compound & space group & theory & remark & energy of mixing from Ge3Si7C2 and Sn3Si7C2 in the Cm structure [meV/atom] \\
\hline
ordered SnGe₀.₅Si₃.₅C & Cm & PBEsol & doubtful: the cell and its end members may not have kept one structure & 43.15 \\